Simulation summary

(110)-oriented NiF₂ surface, reaction Ni* + F* + H(Me2amd)(g) → Ni(Me2amd)* + HF(g) (Me2amd = N,N'-dimethylacetamidinate) at a top Ni atom (originally bonded to 5 F), lateral cell area of 1.20 nm² / r²SCAN+rVV10 (remark: not checked against measurements) / reaction energy for uptake of the ligand -0.93 eV
single Co adatom on the Cu(100) surface alloy with 25 at.% W in the outermost layer / RPBE (remark: not checked against measurements; the adatom is metastable, as it's lower once it enters or rearranges the surface; the adatom is partly embedded, or the surface buckles under it; the added element's arrangement is assumed) / E_a for hopping along the fast-diffusion direction 0.483 eV / activation energy for adatom exchange with a surface atom 0.601 eV
m-HfO₂, Nb(Hf)-Fᵢ complex, charge -2, spin 1, about C1 symmetry, nucleus: O with 3 Hf at 2.14 to 2.25 Å and 1 Nb at 2.19 Å, 2.19 Å from the atom with the most spin / PBEsol on HSE06 geometries / isotropic ¹⁷O HFCC 1.38 MHz / anisotropic part b of the ¹⁷O hyperfine interaction (A∥ = a_iso + 2b) 2.01 MHz / ¹⁷O C_Q 1.07 MHz / site spin magnetisation (Voronoi-cell integration) 0.068 electrons
reaction SiH3N(CH3)2* → N(CH3)2* + SiH3* on Si-terminated MnP-type RhSi(011) (axes b < a < c) precovered with 10.1 F per nm², simulation cell of 1.58 nm² in the surface plane / r²SCAN+rVV10//rev-vdW-DF2 (remark: the same calculation in rev-vdW-DF2 missed its lab check on clean surfaces' barriers; the layer has a lower arrangement that the search missed; the barrier may be far too high, as the path may not begin at the reactant's lowest pose; the surface itself rearranges; counts from the reactant's rearranged layer; the top may be too high, as its layer is in a higher form than the reactant's; may include a further rebuilding of the surface; any barrier to entering the layer is left out; only an estimate, as no saddle converged; further bonds break past the saddle) / TS energy vs. gas-phase reactant -0.80 eV
Al8SbAs7 (F-43m), interstitial Ru, an ordered alloy / r²SCAN with HSE06 band edges (remark: a lower state may be missing; less sure for a partly filled d or f shell) / (2+/+) level relative to the valence band maximum 0.44 eV / (2+/+) level's depth below the conduction band minimum 1.21 eV / (+/0) level relative to the valence band maximum 0.89 eV / (+/0) level's depth below the conduction band minimum 0.76 eV
zincblende Si₀.₅Ge₀.₅ (F4̄3m), Sn(Ge)-V(Si) complex, an ordered alloy, charge +1, spin 1/2, about Cs symmetry, nucleus: Sn with 3 Si at 2.68 to 2.71 Å, part of the defect, 3.21 Å from the atom with the most spin / PBEsol on HSE06 geometries (remark: sensitive to the k-mesh; rough, as it's sensitive to the k-mesh; the isotropic part lacks core polarization) / a_iso(¹¹⁹Sn) 25.7 MHz / anisotropic part (A∥ − a)/2 of the ¹¹⁹Sn hyperfine interaction 1.38 MHz
non-crystalline In–Ga–Zn oxide with [In]:[Ga]:[Zn] = 1:3:2, O atom (bonded to 2 Ga and 1 Zn; to 3 Ga and 1 Zn without the defect; 3.20 Å from the defect) at an O vacancy with one H 2.5 Å away (charge -1; as H on metal; the missing O was bonded to 2 In, 1 Ga and 1 Zn; the metals nearest to the vacant site are In at 1.8 Å, In at 1.9 Å, Ga at 2.3 Å, Zn at 2.5 Å and Zn at 3.7 Å) / DFT (r2SCAN) (remark: not checked against measurements; a learned potential made the glass; metals trap two of the electrons, and in HSE06 such forms are almost never as stable as charge +1; without the cell's charged background, about 0.2 eV higher per unit of positive charge; with the core hole its sign may differ) / O 1s XPS binding energy shift (initial-state approximation) referenced to the mean of all O sites in the defect-free film 0.09 eV / change in the atom's initial-state O 1s binding energy on introducing the defect -0.03 eV
hafnon (HfO₄Si), P(O) center / hybrid DFT (HSE06) / distance between P and its nearest neighbor O in the +7 charge state 1.49 Å / phosphorus displacement from the lattice site in the +7 charge state 1.46 Å
amorphous In-Zn-O with In:Zn = 1:3, O atom (bonded to 3 In and 1 Zn; 3.82 Å from the defect) at an O vacancy holding one H (charge -1; as H on metal; the missing O was bonded to 1 In and 3 Zn; nearest metals Zn at 1.9 Å, Zn at 2.0 Å, Zn at 2.1 Å, In at 2.2 Å and Zn at 3.1 Å) / HSE06 on r²SCAN geometries (remark: such values missed their lab check; a learned potential made the glass; it may ionize in a larger cell; metals trap two of the electrons, and in HSE06 such forms are almost never as stable as charge +1) / NQCC C_Q for ¹⁷O 2.48 MHz
zincblende BP (F4̄3m), La(B) center, q = +1, S = 1/2, La relaxed off-site, no electron-phonon scattering, defect density 1e20 cm⁻³ / r²SCAN + T-matrix and Boltzmann transport (remark: this method missed its lab check on dopants that give free carriers; leaves out scattering by the defect's spin or reorientation; rough, as its electronic state depends on the k-points; rough, as an atom is too loosely held to be harmonic) / avg. phonon-defect scattering rate (ΔIFC only, f = 1.5 THz) 0.51 ns⁻¹ / avg. phonon-defect scattering rate (ΔIFC only, f = 2 THz) 2.4 ns⁻¹ / avg. phonon-defect scattering rate (ΔIFC only, f = 3 THz) 140 ns⁻¹ / avg. phonon-defect scattering rate (ΔIFC only, f = 4 THz) 200 ns⁻¹ / avg. phonon-defect scattering rate (ΔIFC only, f = 6 THz) 160 ns⁻¹ / avg. phonon-defect scattering rate (ΔIFC only, f = 8 THz) 170 ns⁻¹
a Si vacancy with added H near the interface of SiO2 on Si0.75Ge0.25(001) strained to Si, 3.5 Å into the Si0.75Ge0.25 from interface 1 / hybrid DFT (HSE06) (remark: one site in one model; a nearby site is lower; a lower state of another sort isn't counted; includes a wider rearrangement of the stack; the defect moves or rebonds away from this site; not checked against measurements) / dissociation energy for release of a free H atom, defect charge q = 0 in both initial and final states 3.59 eV / dissociation energy for release of a free H atom, defect charge q = -1 in both initial and final states 3.68 eV / E_b vs. free H atom (E_F = E_V of Si₀.₇₅Ge₀.₂₅, positive when bound) 3.59 eV / binding energy relative to an isolated H atom with the Fermi level at midgap of Si₀.₇₅Ge₀.₂₅ (positive = bound) 3.68 eV
Si–O scission in Si(OH)₃–OAl(OH)₃⁻ by OH⁻ in aqueous solution (cluster model for Al-bearing silicate), microsolvated by 3 extra waters, 1 mol/L etchant, associative route / LC-ωPBE-D3(BJ)/SMD//B3LYP-D4 (remark: this method missed its lab check; the change with temperature is unreliable; continuum solvation is poor at so high a charge; the metal has fewer neighbors than in many solids, so may react far more easily than its film; the metal may hold too few waters; forms with a further bridge, which can be much lower, were left out) / per-bond log10 TST rate (rate in s⁻¹) for 1 M etchant at T = 80 °C 0.1
MgF2 (P42/mnm), rutile-type structure, in tension along [001], other stresses relaxed / DFT (PBEsol) / true stress σ at a tensile strain of 15% 17.2 GPa / true stress σ at a tensile strain of 17.5% 18.7 GPa
amorphous indium gallium zinc oxide (In:Ga:Zn = 10:1:1 in atomic ratio) with interstitial oxygen, site where the 0 charge state forms a peroxide anion, each O coordinated to two In, at 2.17 and 2.21 Å for one O and 2.16 and 2.24 Å for the other / hybrid DFT (HSE06) (remark: a learned potential made the glass; not checked against measurements, and a related check on crystals missed; the RPA puts such levels lower in energy; one site in one model; includes a lasting rearrangement of the glass) / (0/2-) level's depth below the conduction band minimum 0.24 eV
2H-AlN, Sb(N) center, N↑ − N↓ equivalent to 1 μB at q = +1 and 0 μB at q = 0 / HISS (remark: such values missed their lab check) / lattice relaxation energy in charge state +1, starting from the relaxed structure of charge state 0 0.80 eV / mean number of phonons emitted (Huang–Rhys factor) on relaxing in charge state +1 from the charge 0 geometry 14 / energy of the effective phonon mode at charge +1, 1D configuration coordinate for the +1/0 transition 47 meV / lattice relaxation energy in charge state 0, starting from the relaxed structure of charge state +1 0.84 eV / mean number of phonons emitted (Huang–Rhys factor) on relaxing in charge state 0 from the charge +1 geometry 15 / energy of the effective phonon mode at charge 0, 1D configuration coordinate for the +1/0 transition 49 meV
the reaction Ru(acac)3* → Ru(acac)2* + acac* on Al-terminated RuAl(100) precovered with 1.9 CH3CH(CH2)CH3 per nm², 1.61 nm² cell, acac: acetylacetonate / harmonic transition-state theory on r²SCAN+rVV10//rev-vdW-DF2 (remark: the same calculation in rev-vdW-DF2 missed its lab check on clean surfaces' barriers; a lower path may have been missed; no saddle, and the path may rise further; may be too fast, as any rise to the separated fragments isn't counted) / lg(k_fwd/s⁻¹) at 200 °C 6.2 / lg(k_fwd/s⁻¹) at 300 °C 7.4 / lg(k_fwd/s⁻¹) at 400 °C 8.4
hexagonal La₂O₃ (P3̄m1), Si(La)-Sr(La) complex, charge +1, spin 1/2, about C1 symmetry, nucleus: O with 4 La at 2.37 to 2.45 Å, 2.88 Å from the atom with the most spin / r²SCAN on HSE06 geometries (remark: a lower, rearranged state exists) / ¹⁷O C_Q -1.04 MHz / site spin magnetisation (Voronoi-cell integration) 0.048 electrons
monoclinic P21/c HfO₂ co-doped with Ca (6.25%) and W (6.25%) on the cation sublattice, stress-free, Hf₂₈Ca₂W₂O₆₄ SQS supercell, one configuration / hybrid DFT (HSE06) / ε_r^S (static, mean) 18.6 / minimum principal static dielectric constant (clamped, constant strain) 15.2 / intermediate principal value of the clamped static dielectric tensor 19.5 / highest principal component of the static clamped-strain permittivity 21.0
amorphous In-Ga-O with In:Ga = 1:1, In atom (bonded to 5 O; 2.60 Å from the defect) at interstitial H (charge +1; as a hydroxyl; nearest metals Ga at 2.5 Å, In at 2.6 Å, Ga at 2.6 Å, Ga at 2.7 Å and In at 2.8 Å) / DFT (r2SCAN) (remark: not checked against measurements; a learned potential made the glass; includes a lasting rearrangement of the glass; without the cell's charged background, about 0.2 eV higher per unit of positive charge; with the core hole its sign may differ) / In 1s XPS binding energy shift (initial-state approximation) referenced to the mean of all In sites in the defect-free film 0.68 eV / change in the atom's initial-state In 1s binding energy on introducing the defect 0.31 eV
reaction ZrCp2Cl2* + Al(C2H5)3* → Al(C2H5)3Cl* + ZrCp2Cl* on Al-terminated D023-ZrAl3(110) / RPBE//rev-vdW-DF2 / barrier height from the separately adsorbed reactants 0.70 eV
amorphous In-Zn-O with In:Zn = 5:1, In atom (bonded to 5 O at 2.05 to 2.21 Å), quenched structure 7, no defects / DFT (r2SCAN) (remark: such values missed their lab check, which had only other elements; a learned potential made the glass; the sign means little, as η is near 1) / C_Q (e²qQ/h) of ¹¹⁵In 132 MHz / η_Q 0.96
rocksalt-structured AlN with 25% of its cation sites taken by Mg and 12.5% by V, stress-free, Al₃₀Mg₁₂V₆N₄₈ SQS supercell, one configuration / DFT-LDA (remark: the same calculation in r2SCAN+rVV10 missed its lab check) / total energy relative to the wurtzite structure 25.2 meV per formula unit
Ag at the Σ5 (310)[001] symmetric tilt grain boundary in fcc Ir, 1.07 solute atoms/nm² / DFT (r2SCAN) (remark: this method missed its lab check) / minimum segregation energy over all sites, relative to the most stable bulk Ir site (negative if bound) -1.04 eV
β-Ga2O3 (C2/m), Li on Ga's site next to interstitial H, charge 0, spin 1/2, on the Ga site with 4 O at a mean 1.84 Å, about C1 symmetry, nucleus: Ga with 4 O at 1.82 to 1.89 Å, 1.89 Å from the atom with the most spin / DD-PBE0 on HSE06 geometries (remark: the isotropic part lacks core polarization) / Fermi contact term for ⁶⁹Ga -78.6 MHz / ⁶⁹Ga anisotropic hyperfine parameter b (A∥ = a + 2b) 1.35 MHz
anatase TiO2 with 1 Y for Ti and 1 Sb for Ti in 16 formula units, lowest arrangement found, stress-free, space group C2 / HSE06 on r²SCAN+rVV10 geometries (remark: not checked against measurements) / computed band gap E_g 3.7 eV
(2×1) phase of H-covered Ge(001), reaction SnH4(g) + H* → SnH3* + H2(g) (exchange with a surface group; the two bonds swap partners) at a surface Sn atom next to Ge, 2.56 nm² slab cell / transition-state theory on HSE06-D3(BJ)//r²SCAN+rVV10 (remark: not checked against measurements) / common logarithm of the barrier-crossing frequency per free site, in s⁻¹, from the gas at 1 Torr and 300 °C -6.0 / common logarithm of the barrier-crossing frequency per free site, in s⁻¹, from the gas at 1 Torr and 400 °C -4.6 / common logarithm of the barrier-crossing frequency per free site, in s⁻¹, from the gas at 1 Torr and 500 °C -3.6 / common logarithm of the rate constant in s⁻¹ for the adsorbed reactant to cross the barrier at 300 °C 0.8 / common logarithm of the rate constant in s⁻¹ for the adsorbed reactant to cross the barrier at 400 °C 2.5 / common logarithm of the rate constant in s⁻¹ for the adsorbed reactant to cross the barrier at 500 °C 3.7
layered hexagonal (held flat) AlN with Mg on 12.5% of the cation sites and Hf on 12.5% of the cation sites, with the dopants filling adjacent basal planes in turn, Al₃₆Mg₆Hf₆N₄₈ supercell, zero stress / r²SCAN+rVV10 / Mg effective coordination number 4.4 / mean bond distance of Mg to its bonded neighbours 2.006 Å / Al effective coordination number 4.8 / mean bond distance of Al to its bonded neighbours 1.988 Å / Hf effective coordination number 4.6 / mean bond distance of Hf to its bonded neighbours 2.036 Å
Al₇BN₈ (Cm), Auᵢ center, chemically ordered alloy / DFT (r2SCAN) (remark: the spin is unsure; a lower state may be missing) / on-site magnetic moment of Au in the -2 charge state, integrated over the PAW sphere 0.04 Bohr magnetons
H⁻ formation from gaseous MgH(NiPr₂) by electron-induced ion-pair dissociation, leaving a rearranged Mg(NiPr₂)⁺ fragment / B2GP-PLYP-D3(BJ)//ωB97X-D3(BJ) (remark: not checked against measurements) / thermochemical threshold at 0 K 8.86 eV
dissociation of adsorbed MoO₂Cl into adsorbed MoO₂ and Cl on the O-covered, Si-terminated Mo₃Si(110) surface (8.9 O nm⁻²), simulation cell of 1.35 nm² in the surface plane / harmonic transition-state theory on RPBE//rev-vdW-DF2 (remark: the surface itself rearranges; the layer rearranges into a higher form than its reference, and a lower one may exist; the layer has a lower arrangement that the search missed) / lg(k_fwd/s⁻¹) at 200 °C 0.7 / lg(k_fwd/s⁻¹) at 300 °C 2.7 / lg(k_fwd/s⁻¹) at 400 °C 4.1
Al₃Cu₂ (P3̄m1), rearranged defect that replaces one Cu with Cl / DFT (r2SCAN) (remark: not checked against measurements) / formation energy relative to that of off-center Cl on Cu's site -0.11 eV
non-crystalline In–Ga–Zn oxide with [In]:[Ga]:[Zn] = 3:1:1, O atom (bonded to 2 In and 1 Ga; 3.06 Å from the defect) at an O vacancy with one H 3.6 Å away (charge -1; as H on metal; the missing O was bonded to 3 In; the metals nearest to the vacant site are Ga at 1.7 Å, In at 1.7 Å, In at 2.3 Å, In at 3.1 Å and In at 3.1 Å) / LAK on r²SCAN geometries (remark: such values missed their lab check; a learned potential made the glass; it may ionize in a larger cell; metals trap two of the electrons, and in HSE06 such forms are almost never as stable as charge +1) / NQCC C_Q for ¹⁷O 4.47 MHz